Q: What does HSE06 give for substitutional Fe on the Ge site (3-fold site) in ZrGe<sub>2</sub>N<sub>4</sub> [No. 160] (1/8 substitution)?
A: The calculated widest gap near the Fermi level is 1.542 eV, the calculated gap between filled and empty levels is 0.000 eV, the net spin moment of the cell is 4 μB and the largest spin moment on one atom is 3.687 μB.

Q: What does HSE06 give for substitutional Bi on the Si site in beta-cristobalite silicon(IV) oxide [No. 122] (with 25% bismuth)?
A: The calculated widest gap near the Fermi level is 3.974 eV, the calculated gap between filled and empty levels is 1.843 eV, the net spin moment of the cell is 1 μB and the largest spin moment on one atom is 0.305 μB.
Experiment gives undoped SiO2 (phase not stated) a band gap of 9.0 eV (300 K).

Q: What does r2SCAN+rVV10 give for delafossite YCuO<sub>2</sub> [No. 166]?
A: The calculated widest gap near the Fermi level is 2.884 eV and the calculated gap between filled and empty levels is 2.884 eV.
Experimentally, YCuO2 (phase not stated) has an optical gap of 3.5 eV.

Task: estimate the r2SCAN result for a neutral Ga-on-Al antisite defect in ScGa<sub>2</sub>AlN<sub>4</sub> [No. 38] (32 atoms per supercell).
Answer: calculated widest gap near the Fermi level 2.785 eV and calculated gap between filled and empty levels 2.785 eV

Q: What does HSE06 give for substitutional Cu on the Cd site in rhombohedral cadmium metastannate (1/8 substitution) (remark: doubtful)?
A: The calculated widest gap near the Fermi level is 2.559 eV.
Measurements on undoped CdSnO3 (ilmenite, R-3) find a band gap of 3.07 eV.

Task: estimate the PBEsol result for Cd substituting for Ga in chalcopyrite CuGaTe2 [I-42d] (1 in 10).
Answer: calculated widest gap near the Fermi level 0.347 eV and calculated gap between filled and empty levels 0.000 eV
In experiments on undoped CuGaTe2 (chalcopyrite, I-42d), the band gap is 1.23 eV.

Q: What does BEEF-vdW give for a neutral Cl vacancy (1-fold site) in Cs<sub>2</sub>TlCl<sub>5</sub> [No. 107] (32 atoms per supercell)?
A: The calculated widest gap near the Fermi level is 1.753 eV and the calculated gap between filled and empty levels is 0.278 eV.

Q: What does HSE06 give for O substituting for F (2-fold site) in YCoF5 [C2/c] (1 in 20) (remark: doubtful)?
A: The calculated widest gap near the Fermi level is 3.119 eV.

Task: estimate the PBEsol result for Rh substituting for S in InS [Pnnm] (1 in 16).
Answer: calculated widest gap near the Fermi level 0.451 eV and calculated gap between filled and empty levels 0.000 eV
When undoped InS (orthorhombic, Pnnm) is measured, the band gap is 1.9 eV.

Q: What does r2SCAN give for substitutional Mo on the vanadium site (site 2 of 2) in YInV<sub>2</sub>O<sub>8</sub> [No. 119] (1/8 substitution)?
A: The calculated widest gap near the Fermi level is 3.084 eV and the calculated gap between filled and empty levels is 0.000 eV.

Task: estimate the N12-SX result for a sheet of CaPS3.
Answer: calculated widest gap near the Fermi level 3.915 eV and calculated gap between filled and empty levels 3.915 eV

Q: What does HSE06 give for substitutional Rh on the Ga site in Ga<sub>2</sub>S<sub>2</sub>Te [No. 109] (1/16 substitution)?
A: The calculated widest gap near the Fermi level is 1.766 eV and the calculated gap between filled and empty levels is 1.766 eV.

Q: What does HSE12s give for HgAl2S4 [I-4]?
A: The calculated widest gap near the Fermi level is 3.207 eV and the calculated gap between filled and empty levels is 3.207 eV.

Q: What does HSE06 give for substitutional Sb on the Se site (next to 3 Cd and 1 Zn) in Cd<sub>2</sub>ZnSeTe<sub>2</sub> [No. 156] (1/6 substitution)?
A: The calculated widest gap near the Fermi level is 1.236 eV and the calculated gap between filled and empty levels is 0.000 eV.

Task: estimate the GW (G0W0 from r2SCAN) result for substitutional Se on the Ge site in tetragonal germanium(IV) oxide (with 12.5% selenium).
Answer: calculated widest gap near the Fermi level 3.183 eV and calculated gap between filled and empty levels 3.183 eV
In the lab, undoped GeO2 (rutile, P42/mnm) shows a band gap of 4.68 eV.

Task: estimate the DD-RSH-CAM result for Cd substituting for Hg in HgZn3S4 [P-43m] (1 in 4).
Answer: calculated widest gap near the Fermi level 3.028 eV and calculated gap between filled and empty levels 3.028 eV